SmRuSi [P4/nmm]
functional: DFT-r2SCAN
percentage lattice strain Δa/a at 1% volume dilatation: 0.19
relative change in cell parameter c (%) for a relative volume change of 1%: 0.62

Ba3MgMo2O9 [C2]
functional: r2SCAN+U
vibrational free energy F_vib at T = 50 K: 58 meV atom⁻¹
vibrational free energy F_vib at T = 100 K: 56 meV atom⁻¹
vibrational free energy F_vib at T = 200 K: 45 meV atom⁻¹
vibrational free energy F_vib at T = 298 K: 26 meV atom⁻¹
vibrational free energy F_vib at T = 600 K: -69 meV atom⁻¹
vibrational free energy F_vib at T = 1000 K: -253 meV atom⁻¹

MgTe2O5 [Pbcn], at 300 K
functional: DFT-r2SCAN
lattice thermal conductivity: 2.6 W m-1 K-1
lattice thermal conductivity without isotope scattering: 2.6 W m-1 K-1
lattice thermal conductivity at a grain size of 100 nm: 2.0 W m-1 K-1
thermal diffusivity α (lattice only): 1.2 mm²/s
constant-volume volumetric heat capacity ρc_v: 2.22 MJ/(m³ K)
heat-capacity-weighted anharmonic linewidth-to-frequency ratio in percent: 2.8

Sr2MnHfO6 [C2/m], T/K = 600
functional: r2SCAN+U
phonon frequency below which 50% of the heat is carried: 148 cm-1
phonon frequency below which 90% of the heat is carried: 405 cm-1